Calculated properties

Within DFT (r2SCAN), Zn at the Σ7 (21-30)[0001] symmetric tilt grain boundary in hcp Ru (one solute atom per 0.61 nm²) (remark: not checked against measurements; the host has moments that may be an artifact) is found to have an E(solute at its as-cleaved free-surface site) − E(solute on a substitutional site in bulk Ru) of -1.49 eV. Within LAK on r²SCAN geometries, an O atom (bonded to 3 In and 1 Ga; 2.77 Å from the defect) at an O vacancy holding one H (charge -1; as H on metal; the missing O was bonded to 1 In and 2 Ga; nearest metals Ga at 1.7 Å, Ga at 1.9 Å, In at 2.0 Å, In at 3.2 Å and Ga at 3.2 Å) in a-InGaO (In:Ga = 3:1) (remark: such values missed their lab check; a learned potential made the glass; it may ionize in a larger cell; metals trap two of the electrons, and in HSE06 such forms are almost never as stable as charge +1) is found to have a NQCC C_Q for ¹⁷O of -2.69 MHz. the gas-phase formation of WO2ClI and HCl from WO2Cl2 and HI by protonolysis was studied in ωB97X-D3(BJ), where its activation entropy at 298 K and 1 bar relative to the separated reactants on the singlet surface equals -145.5 J/(mol K) and its ΔZPVE from the separated reactants to the singlet TS equals -2.0 kJ mol⁻¹. Within hybrid DFT (HSE06), Cu on Hf's site in monoclinic HfO2 in P21/c (net spin 2 μB at charge -1 and 1 μB at charge -2, in a metastable form at charge -2) (remark: the spin is unsure; such values missed their lab check) is found to have a relaxation energy in charge state -1, from the equilibrium geometry of charge state -2 of 0.91 eV, a Huang–Rhys factor in charge state -1, starting from the geometry of charge state -2 of 20, a ħΩ (charge -1, -1/-2 configuration coordinate) of 37 meV, a relaxation energy in charge state -2, from the equilibrium geometry of charge state -1 of 0.98 eV, a Huang–Rhys factor in charge state -2, starting from the geometry of charge state -1 of 22 and a ħΩ (charge -2, -1/-2 configuration coordinate) of 37 meV. Within DFT (r2SCAN), the vacancy-arsenic pair (V_C–As_Si) in 4H-SiC (hk configuration, Si(h) and C(k) sites, total magnetic moment 0 μ_B for q = +3 and 1 μ_B for q = +2) (remark: the pair isn't bound at some charges; such energies were too low in their lab check) is found to have a vertical emission energy for recombination of a conduction band electron with the defect in charge state +3 of 1.82 eV and an optical ionization energy (vertical) for hole detrapping from charge +3 of 0.78 eV. Carbon incorporated on the oxygen sublattice in monoclinic ZrO2 in P2_1/c, no. 14 (charge +3, at a 3-fold site of O, C1 symmetry, local vibrational mode: the highest of 2) was studied in DFT (r2SCAN) (remark: its lab check passed, but had no case like this), where its harm. freq. equals 1031 cm⁻¹, its harmonic LVM frequency (defect carbon as ¹³C instead of ¹²C) equals 1007 cm⁻¹ and its harmonic frequency ω with an O atom 1.38 Å away from the defect's C labeled as ¹⁸O instead of ¹⁶O equals 1014 cm⁻¹. the gas-phase reaction MoCl4(PMe3)2 → MoCl3(PMe3)2 + Cl was studied in a collision-limit estimate on ωB97M(2)//PBE0-D3(BJ) (remark: not checked against measurements), where its upper-limit estimate of log10(k∞ / s⁻¹) at T = 200 °C equals -18.5, its upper-limit estimate of log10(k∞ / s⁻¹) at T = 300 °C equals -12.4 and its upper-limit estimate of log10(k∞ / s⁻¹) at T = 400 °C equals -8.1. monolayer phosphorene (free-standing) containing Cl_P was studied in dielectric-dependent range-separated hybrid r²SCAN (remark: such values missed their lab check), where its (0/-1) thermodynamic transition level above the valence band edge equals 1.93 eV, its (0/-1) thermodynamic transition level below the conduction band edge equals 0.22 eV and its position of the 0/-1 defect transition level relative to E_vac equals -3.83 eV. Within HSE06-D3(BJ) on r²SCAN+rVV10 geometries, an antiparallel bilayer of PtSe2 on HfSe2 midway between AbC AcB and AbC BaC stacking (stacking listed bottom to top, anions in uppercase, layers strained to a common in-plane lattice constant) (remark: not checked against measurements; sensitive to the layer spacing, which this method didn't relax) is found to have a relative energy ΔE (reference: AbC AcB stacking) of 36.50 meV per unit cell. Within r²SCAN-D4//ωB97X-D3(BJ), the gas-phase dissociative ionization e⁻ + SiCl3(NHtBu) → SiCl3 + NHtBu⁺ (rearranged) + 2 e⁻ (remark: not checked against measurements) is found to have an Eth (thermochemical, 0 K) of 9.16 eV. Within DD-PBE0 on r²SCAN+rVV10 geometries, perovskite SrTiO3:Hf (1 Hf_Ti per 4 f.u.) ((111)-oriented film under 0% biaxial strain, space group P1) (remark: not checked against measurements; for one orientation of the dopants) is found to have a theoretical band gap of 3.80 eV. Within DFT (LDA), ZrO2:Gd (Pca2₁, 6.25% cation-site substitution, 1.56% of O sites vacant for charge balance) (single-domain (111) epitaxial film at +2% in-plane biaxial strain, single Zr30Gd2O63 SQS, 1 ∥ long axis, 3 ∥ polarization defined relative to the fluorite phase) (remark: not checked against measurements) is found to have a C44 of 63 GPa, a C55 of 53 GPa and a C66 of 89 GPa. Within rev-vdW-DF2, CCHC/Al3Ta(110) (Al-terminated) is found to have a net adsorbate charge (Bader partitioning of the electron density) of -3.17 e, a work function shift on adsorption at 1 adsorbate per 1.4 nm² of 0.09 eV and a highest harmonic vibrational frequency of the adsorbate of 2930 cm⁻¹. Within ωB97M-V/SMD//B3LYP-D4 with 12 explicit outer waters and a learned potential's vibrations, the aqueous conversion of [In(NH3)2(OH)(H2O)3]²⁺ (octahedral, singlet) to [In(NH3)2(OH)(H2O)4]²⁺ (pentagonal bipyramidal, singlet) (balanced by liquid water) (remark: not checked against measurements; unsure by about 10 kJ/mol) is found to have a ΔG⦵ at 25 °C of 27.0 kJ mol⁻¹. The etch step (*Si)2(*SiBr)SiBr + H(g) → Si-H-Si, with the radical bridging the two atoms whose bond has parted (H• breaking the Si-Si back bond) on mono-Br-terminated Si(100)-(2×1) (one Br bonded to each dimer atom) (simulation cell with a 1.18 nm² cross-section parallel to the surface) was studied in RPBE//r²SCAN+rVV10 (remark: r2SCAN+rVV10 missed its lab check on barriers; semilocal DFT tends to lower or remove radicals' barriers; the saddle covers only a later part of the step), where its ΔE‡ relative to the initial state equals 0.15 eV and its transition state energy with respect to the separated reactants equals -0.37 eV. Within dielectric-dependent range-separated hybrid r²SCAN, an adatom of Sb on free-standing monolayer PdSe2 (pentagonal) is found to have a favored charge state with the Fermi energy at the gap centre of 0.00 e, a largest stable q (signed) of 1 e and a minimum stable charge state of -1 e.